Computed values

formula  symmetry  method  N(E_F) [per eV per atom]
Ti5VC3  No. 12  r2SCAN meta-GGA  0.57
Ta2Ni3Al  No. 194  r2SCAN meta-GGA  0.97
Rh5IrPd2  No. 139  r2SCAN meta-GGA  1.28
Sr2Ag3Au2  No. 12  r2SCAN meta-GGA  0.31
Ni2IrCu  No. 65  r2SCAN meta-GGA  0.97
LaIrGe  No. 62  r2SCAN meta-GGA  0.53
Y2Pt12Si7  No. 147  r2SCAN meta-GGA  0.23
ScBi2  No. 139  r2SCAN+rVV10  0.38